Crystal & Symmetry & Case & Theory & Result & experiment \\
\hline
Ac8Co7TeO24 & R-3 & - & r2SCAN+U & max. atomic moment 2.33 μB; μ_0M_s 0.39 T; absolute spin polarisation at the Fermi level 100 %; energy gain of the FM state over the most stable alternative spin configuration 49 meV per magnetic atom & - \\
half-Heusler MgCuBi & - & - & DFT (r2SCAN) & total magnetic moment per atom 0.00 Bohr magnetons per atom & - \\
cubic Mn$_2$NiCu & Fm$\bar{3}$m & - & DFT (r2SCAN) & formation enthalpy -0.13 eV/atom & - \\
tetragonal MnGaGe & P4/nmm & double counting: fixed, kelvin: 600 & PBEsol+DMFT at 600 K with a fixed double counting & percentage of magnetic-ion-derived states at the poorer edge of the DMFT gap E$_g$, reported as 0 if E$_g$ is zero or set by a wide band 0.0 % & - \\
orthorhombic AuP & Cmcm & - & DFT (r2SCAN) & calculated band gap 0.34 eV & - \\
BeCO3 & P63/m & - & a learned potential, on a structure that the potential relaxed and DFT didn't & mean atomic volume of the structure optimised with a machine-learned potential and not with DFT 11.68 Å³/atom; energy of formation ΔE$_f$ from a machine-learned interatomic potential at the geometry optimized with that potential rather than DFT -1.999 eV/atom; MLP-predicted formation energy with respect to competing phases for a structure relaxed by the MLP only, without DFT 179 meV atom⁻¹ & BeCO3 (phase not stated): formation enthalpy -1025.1 kJ/mol (298.15 K) \\
Ba2(BO3)Br & P-3m1 & - & the RPA on the volume (on PBEsol's orbitals) & V$_0$ (RPA) 20.67 Å³/atom & - \\
monoclinic BaTbAgS$_3$ & C2/m & - & DFT-PBEsol & E$_g$ (PBEsol, f bands excluded, Hubbard-I valence) 0.9 eV & - \\
tetragonal Ba$_3$OsON$_4$ & I4/mcm & start: r²SCAN & G0W0 from r2SCAN & lowest direct QP gap from one-shot GW starting from r2SCAN 2.61 eV; direct QP gap minus fundamental QP gap (G_0W_0 from r2SCAN) 0.01 eV & - \\
monoclinic Na$_3$Mn$_2$FeO$_6$ & C2/m & - & r2SCAN+U+rVV10 & formation enthalpy -1.95 eV/atom & - \\
cubic ScAlSi & F$\bar{4}$3m & - & DFT (r2SCAN) & formation enthalpy -0.21 eV/atom & - \\
cubic K$_2$GeH$_6$ & Fm$\bar{3}$m & - & DFT (r2SCAN) & total magnetic moment per atom 0.00 Bohr magnetons per atom & - \\